First-principles data

Formula & Theory & Remark & Ru-F distance in the transition state (breaking bond) [Å] & Magnitude of the transition state's imaginary frequency (rigid slab) [cm-1] & Net Bader charge on the adsorbate in the transition state [e] & Zero-point correction to the forward barrier [eV] \\
\hline
RuH(PF$_{2}$)(PF$_{3}$)(a) → RuH(PF$_{2}$)(a) + PF$_{3}$(a) on the ruthenium (0001) surface & rev-vdW-DF2 & an earlier saddle may be higher & 2.85 & 87 & -0.48 & -0.04 \\